Computed values

Q: What does PBE0-D3(BJ) on r²SCAN+rVV10 geometries give for the reaction Mg-O + NH3 → Mg-NH2 + H-O of one molecule with one Mg-O bond in vitreous CaMgSi2O6 (typical Mg–O bond of 1.99 Å, with 5 O around the attacked Mg and 1 Si, 1 Mg and 1 Ca on the leaving O, at angles of 101° and 114° to the bond) (remark: barely checked against measurements; a learned potential made the glass; other bonds change too; probably about 0.2 eV too low, to judge by coupled cluster on molecules; the search is unsure in glasses with a metal; includes the molecule's move from another atom, where it may react more easily; the product is barely a minimum)?
A: The ΔE‡ relative to the molecule's lowest minimum beside the bond is 1.91 eV.

Q: What does PBEsol ΔSCF on HSE06 geometries give for an O atom (bonded to 4 Hf at 2.15 to 2.27 Å; 2.5 Å from the defect's centre; 1.3 Å into the amorphous HfO2 from the SiO2/HfO2 interface nearest the channel's upper face) at an O vacancy (charge 0; 1.0 Å into the amorphous SiO2 from the SiO2/HfO2 interface nearest the channel's upper face) in a stack of film of HfO2 on SiO2-covered Si(110) (remark: atoms' shifts narrowly missed their lab check; one small model of the interface; includes this model's interface dipole)?
A: The O 1s core-electron binding energy (CEBE) minus its mean inside the amorphous SiO2 on the channel's top face without the defect is -1.07 eV, the initial-state effect on the O 1s core-level shift relative to the mean O 1s line of pristine amorphous SiO2 on the channel's upper face is 0.14 eV and the final-state (screening) part of the O 1s shift relative to the mean line inside the amorphous SiO2 on the channel's upper face without the defect is -1.21 eV.

Q: What does DFT-r2SCAN give for (010) cleavage of zirconium dioxide (ZrO2) (P21/c) (isostructural with baddeleyite, a < b < c, beta = 99 deg, cleavage plane between adjacent O layers 0.08 Å apart in the bulk) (remark: on a k-mesh that may miss the band edges)?
A: The calculated band-gap energy at an unrelaxed cleavage opening of 1.05 Å is 2.83 eV, the calculated band-gap energy at an unrelaxed cleavage opening of 1.4 Å is 2.66 eV, the calculated band-gap energy at an unrelaxed cleavage opening of 1.9 Å is 2.45 eV, the calculated band-gap energy at an unrelaxed cleavage opening of 2.6 Å is 2.30 eV and the calculated band-gap energy at an unrelaxed cleavage opening of 3.6 Å is 2.27 eV.

Task: estimate the rev-vdW-DF2 result for RhCl(CO)2 adsorbed on the Rh(211) surface precovered with 11.2 × 10^14 H atoms/cm² (surface cell area 1.07 nm²) (remark: this method missed its lab check on clean surfaces; an adsorbed state may be short-lived; it may split as it lands).
Answer: ΔΔE_ads vs. clean surface (positive = weaker binding) 0.60 eV

Q: What does ωB97X-D3(BJ) give for the TS of the protolysis GeCl2I2(g) + HI(g) → GeClI3(g) + HCl(g) (singlet-state reaction)?
A: The incipient H–Cl bond distance is 1.45 angstrom and the MBO(H···Cl) for the bond being formed is 0.59.

Q: What does r²SCAN+rVV10 give for a neutral N atom on As's site in clean GaAs(111)A-(2×2) surface (1.66 nm² surface cell)?
A: The Bader charge of the N atom (in the second atomic layer (a fourfold site)) is -1.53 e, the Bader charge of the N atom (in the second atomic layer (a threefold site)) is -1.52 e, the net Bader charge on the N atom, fourth atomic layer is -1.51 e and the QTAIM charge of the N atom in the sixth atomic layer is -1.51 e.

Q: What does collision theory for hard spheres 5 Å across give for the gas-phase oxidative addition Ru(C6H6) + GeH4 → RuH(C6H6)(GeH3) (remark: not checked against measurements; no saddle was found, and the real rate may be far lower; one step's saddle wasn't found in DFT; needs a change of spin, so may be far slower; may be far slower at low pressure)?
A: The log10 k (upper bound, k in cm³ molecule⁻¹ s⁻¹, triplet path, high-pressure limit, 100 °C) is -9.5, the log10 k (upper bound, k in cm³ molecule⁻¹ s⁻¹, triplet path, high-pressure limit, 200 °C) is -9.5, the log10 k (upper bound, k in cm³ molecule⁻¹ s⁻¹, triplet path, high-pressure limit, 300 °C) is -9.4 and the log10 k (upper bound, k in cm³ molecule⁻¹ s⁻¹, triplet path, high-pressure limit, 400 °C) is -9.4.

Q: What does transition-state theory on HSE06-D3(BJ)//r²SCAN+rVV10 give for the reaction N-H* + Si(NCO)4 → N-Si(NCO)3* + HNCO (first ligand exchange) on β-phase Si3N4(0001) at coverages of 6.0 NH2 nm⁻² and 6.0 NH nm⁻² (1.50 nm² supercell) (remark: r2SCAN+rVV10 missed its lab check on barriers)?
A: The log10(k_f/s⁻¹) at 300 °C starting from the adsorbed pre-reaction complex is 10.2 and the log10(k_f/s⁻¹) at 400 °C starting from the adsorbed pre-reaction complex is 10.6.

Q: What does DFT-r2SCAN give for ruthenium metal (Ru) (Fm-3m) (triaxial tension, σ_1 = σ_2 = σ_3) (remark: run without spin, though a magnetic state lies lower at the highest stress)?
A: The energy change ΔE from the unstrained state at 0.8% average linear strain is 7.5 meV per atom and the energy change ΔE from the unstrained state at 2% average linear strain is 46.0 meV per atom.

Task: estimate the ωB97M-V//ωB97X-D3(BJ) result for the gas-phase dissociation Mg(NMe2)⁺ → Mg + NMe2⁺ (rearranged) (remark: not checked against measurements; a ground state's spin is unsure; the ion is at best metastable).
Answer: dissociation energy D_0 -0.06 eV

Task: estimate the DFT-HSE06 result for an O_N center in wurtzite aluminum nitride (P63mc) (spin state with total moment 0 μB for defect charge +1 and 1 μB for defect charge 0) (remark: one charge is never the lowest (negative U)).
Answer: ΔQ (+1/0) 1.93 amu^½ Å and ΔR_max between charge states +1 and 0 0.24 angstrom

Q: What does DFT-r2SCAN give for a self-supporting film (orientation (001), thickness 3.12 nm) of tungsten disilicide (WSi2) (I4/mmm) (24 atomic planes, both surfaces ending in Si 1.29 Å above the adjacent W plane as cut, current in the [010] direction at 300 K, from atomic-sphere projections)?
A: The fraction of the ballistic conductance carried by layer 7 from the top (Si) is 0.7 %, the fraction of the ballistic conductance carried by layer 8 from the top (W) is 7.3 %, the fraction of the ballistic conductance carried by layer 9 from the top (Si) is 0.6 %, the fraction of the ballistic conductance carried by layer 10 from the top (Si) is 0.8 %, the fraction of the ballistic conductance carried by layer 11 from the top (W) is 7.4 % and the fraction of the ballistic conductance carried by layer 12 from the top (Si) is 0.7 %.

Q: What does HSE06 ΔSCF on r²SCAN+rVV10 geometries give for a Cl atom (in Cl3Hf; bonded to Hf; one of 3 alike) of reacted HfCl4 (split into Cl3Hf (on F) and Cl (on Al)) on fluorinated α-Al2O3(1-102) with 8.2 terminal F and 8.2 μ-F per square nanometre (adsorbed at a surface density of 0.82 × 10¹⁴ per cm²) (remark: its lab check passed, but had no case like this; the surface is metastable, as it has a lower form; other products may be lower)?
A: The Cl 2p3/2 core ionization energy (relative to the vacuum level of the surface with no adsorbate, calibrated using one experimental peak) is 207.52 eV.

Q: What does ωB97M(2) with measured sublimation enthalpies and rev-vdW-DF2's formation energy of the solid give for the reaction TiCpCl3(g) + 7/2 SiH4(g) → TiSi2(s) + CpH(g) + 3/2 SiCl2(g) + 13/2 H2(g) (remark: the same calculation in ωB97M-V missed its lab check)?
A: The ΔH_298K for the reaction is 2.38 eV.

Task: estimate the HSE06-D3(BJ)//r²SCAN+rVV10 result for the reaction Cd* + 2 F* + HI(g) → Cd vacancy + CdFI(g) + HF(g) at a top Cd atom (originally bonded to 7 F) on CdF2(111) (1.50 nm² cell) (remark: r2SCAN+rVV10 missed its lab check on which materials etch).
Answer: overall reaction energy per removed atom 2.81 eV

Task: estimate the HSE06-D3(BJ) on r²SCAN+rVV10 geometries result for one O atom on free-standing graphene with a six-atom hole (one ring) (remark: barely checked against measurements; a lower site may be missing).
Answer: adsorption energy E_ads at the most favourable site (referenced to the free atom, positive means bound) 7.06 eV, formation energy at the deepest site with ½ O2 as reference -4.38 eV and energy relative to an adatom on the pristine sheet, at its deepest site -5.46 eV

Q: What does RPBE//rev-vdW-DF2 give for SiH3Cl* on (CH3)3CN-precovered Si-terminated t-MoSi2(112) (2.4 (CH3)3CN per nm²) (surface cell area 1.65 nm²) (remark: the same calculation in rev-vdW-DF2 missed its lab check on clean surfaces)?
A: The adsorption energy (negative values indicate binding) is 0.19 eV.

Task: estimate the LAK on r²SCAN geometries result for ZnTe (F-43m) with Cu on 6.25% of the Zn sites (1.1×10²¹ cm⁻³) (periodic array of neutral dopants, at the undoped r2SCAN+rVV10 lattice, no spin-orbit coupling) (remark: the same calculation in HSE06 missed its lab check; the mass is rough, as the band is strongly mixed).
Answer: hole conductivity effective mass 0.587 mₑ and unscreened free-carrier plasma energy 1.62 eV

Task: estimate the rev-vdW-DF2 result for the reaction AlH3(N(CH3)3)* → AlH2(N(CH3)3)* + H* on Al-terminated Al3Ti(110) precovered with 6.4 I per nm² (surface cell area 1.4 nm²) (remark: this method missed its lab check on clean surfaces' barriers; the layer has a lower arrangement that the search missed; it binds differently on the clean surface).
Answer: change in apparent activation energy relative to the clean surface, both measured from the gas phase 0.33 eV

Q: What does ωB97M-V/C-PCM//B3LYP-D4 give for the SiH(OSiH3)2–OSiH3 + HF2⁻ reaction in water (Si–O cleavage, cluster model of HSQ) (1 M etchant, 3 more waters treated explicitly, associative channel) (remark: this method missed its lab check)?
A: The Gibbs free energy change from the separated reactants to the product complex at 25 °C is 17.2 kJ/mol.

Q: What does optB88-vdW//rev-vdW-DF2 give for the reaction AlH(N(CH3)2)* → Al(N(CH3)2)* + H* on Al-terminated D023-ZrAl3(110) (remark: the same calculation in rev-vdW-DF2 missed its lab check)?
A: The intrinsic activation energy of the surface step, from the adsorbed reactant is 0.68 eV.

Q: What does ωB97M-V/SMD//B3LYP-D4 give for water attack on cluster-modeled SiCN (SiF3-N(CH3)SiH3) with Si-N bond rupture in aqueous solution (associative route in pure H₂O, 3 explicit waters in addition to the reactants) (remark: this method missed its lab check; the change with temperature is unreliable; ωB97M-V's Si-N barriers are far below those from measured etch rates)?
A: The ΔG‡(80 °C, largest rise from reactants or any earlier minimum) is 50.1 kJ/mol, the log10 of the per-bond transition state theory rate in s⁻¹ at 80 °C in pure H2O is 5.5, the ΔG‡(160 °C, largest rise from reactants or any earlier minimum) is 63.6 kJ/mol and the log10 of the per-bond transition state theory rate in s⁻¹ at 160 °C in pure H2O is 5.3.

Q: What does r²SCAN+rVV10 give for a lone Rh adatom at a square-microfaceted A step on Hf(0001) (remark: this method missed its lab check on metal adatoms; the program warned about an electronic state; the slab's magnetism may be an artefact)?
A: The step-foot adsorption energy, E_ads = E(slab+atom) − E(slab) − E(atom) is -7.606 eV.

Task: estimate the PBE0-D3(BJ)/SMD//B3LYP-D4 result for NH3-assisted hydrolysis of the Si–H bond of the silicon cluster model Si(SiH3)2(OH)-H in aqueous solution (1 M etchant, 3 more waters treated explicitly, associative channel) (remark: this method missed its lab check).
Answer: complexation free energy at 25 °C (reactant complex minus separated reactants) 8.4 kJ/mol, free energy of TS1 (Si–O formation with H transfer) relative to the isolated reactants at 25 °C 44.9 kJ/mol, relative Gibbs energy of intermediate 1 (adduct, 25 °C, separated reactants = 0) 42.6 kJ/mol, Gibbs free energy of the second intermediate (bond cleaved, new group on the central atom) relative to the separated reactants at 25 °C 53.0 kJ/mol and Gibbs free energy change from the separated reactants to the product complex at 25 °C -48.5 kJ/mol

Q: What does DFT-HSE06 give for S on O's site next to W on Hf's site in monoclinic HfO2 (P21/c) (charge 0, spin 1, on the O site with 3 Hf at a mean 2.08 Å, about C1 symmetry, nucleus: Hf with 6 O at 2.03 to 2.34 Å and 1 S at 2.39 Å, 4.4 Å from the atom with the most spin)?
A: The spin density integrated over the atom's Voronoi cell is 0.018 electrons, the s-projected spin magnetization within the atom's PAW sphere is 0.001 electrons, the p-orbital spin population in the atom's PAW sphere is 0.001 electrons and the integrated d spin density inside the atomic PAW sphere is 0.013 electrons.

Q: What does r²SCAN on HSE06 geometries give for Nb on Ga's site in wurtzite GaN (P63mc) (charge +1, spin 1/2, about C1 symmetry, nucleus: Ga with 4 N at 1.92 to 1.97 Å, 3.24 Å from the atom with the most spin) (remark: the isotropic part lacks core polarization; in a test radical the isotropic part was over 25% off the all-electron value)?
A: The isotropic hyperfine parameter a(⁶⁹Ga) is 105 MHz and the axial hyperfine coupling constant b of ⁶⁹Ga (with A∥ = a + 2b) is 4.05 MHz.

Task: estimate the r²SCAN+rVV10 result for a Si dangling bond (backed by two Si and one Ge, a centre of the Pb family) near the interface of SiO2 on Si0.75Ge0.25(001) strained to Si (0.9 Å into the Si0.75Ge0.25 from interface 1, total charge 0, reaction: Si-H + H2S → Si-SH + H2) (remark: one path at one site in one model; the reactants have a lower arrangement; not checked against measurements).
Answer: reactant-state energy measured from the neutral passivated site and a gas-phase H2S molecule at infinite separation 0.43 eV

Q: What does r²SCAN+rVV10 give for a regular Si–O bond near the SiO2/GaN(1-100) interface (1.3 Å into the amorphous SiO2 from interface 1, total charge 0, reaction: Si-O + HF → Si-F + H-O) (remark: one path at one site in one model; not checked against measurements)?
A: The energy barrier from the initial state to the transition state is 1.64 eV, the reverse barrier is 0.76 eV and the energy change of the reaction (products minus reactants) is 0.88 eV.

Q: What does DFT-r2SCAN give for diffusion of the Ge interstitial or interstitialcy along the Σ5 (310)[001] symmetric tilt grain boundary in diamond-cubic Si (net charge 0 e) (remark: not checked against measurements; a filled level lies in the conduction band, so the defect's own charge may not be the cell's)?
A: The migration energy along [001] is 0.84 eV, the lowest-direction migration energy relative to bulk is 0.19 eV and the migration barrier in the easiest direction minus the bulk's, plus the segregation energy is -1.24 eV.

Q: What does DFT-r2SCAN give for a Ge_Mo center in molybdenum monocarbide (MoC) (P-6m2) (chemical-potential range limited by precipitation of the pure elements or by vacancies forming spontaneously, without other compounds as competing phases) (remark: not checked against measurements)?
A: The defect formation energy of dissolved Ge, Mo-rich chemical potentials, bulk Ge reference is 5.27 eV and the defect formation energy of dissolved Ge, C-rich chemical potentials, bulk Ge reference is 4.84 eV.

Q: What does DFT-r2SCAN give for polar orthorhombic (Pca21) ZrO2 with S on 1.56% of the anion sites (Zr32O63S simulation cell under stress-free conditions, homogeneous 180° switching through the Pbcm structure with oxygen crossing the metal-atom planes) (remark: the same calculation in r2SCAN+rVV10 missed its lab check; real films switch at far lower fields)?
A: The theoretical intrinsic coercivity from the steepest slope of the polarization-reversal path, forward is 13.2 MV/cm and the backward intrinsic coercive field (maximum-slope estimate from the switching path) is 13.2 MV/cm.

Q: What does DFT-r2SCAN give for Si-terminated CoSi2(111)/Si-terminated 3C-SiC(111) coincidence interface with Mn on the Co site (solute coverage 1 atom per 1.10 nm², 9:13 coincidence cell, 13.9° rotation, SiC strained 1.5% and 1.5%) (remark: not checked against measurements; an idealized interface, with no sites tried inside the SiC)?
A: The E_FS^seg, bulk CoSi2 substitutional site to CoSi2 fracture surface (negative if bound) is -0.64 eV.